Calculated properties

| Compound | Symmetry | System | experiment | Method | Remark | Result |
|---|---|---|---|---|---|---|
| TiTa₂NbO₈ | C222 | - | - | SevenNet-l3i5 (machine-learned potential) | without LO-TO splitting | highest-frequency Γ mode without LO–TO splitting 705 cm⁻¹ |
| La₃CuGeS₇ | P6₃ | fixed La₃CuPbS₇ cell | unstrained La3CuGeS7 (hexagonal, P63): band gap = 2.57 eV (approximate) | HSE06 | - | calculated Eg^dir 2.918 eV; reciprocal of the direction-averaged inverse hole effective mass 1.158 mₑ |
| C₄H₄I₂HgN₂ | C2/c | - | - | r2SCAN+D3(BJ) | - | volume 17 Å³/atom |
| Li₄Ba₂SrCaBi₄ | C2/m | - | - | HSE06 | - | calculated bandgap 0.8 eV |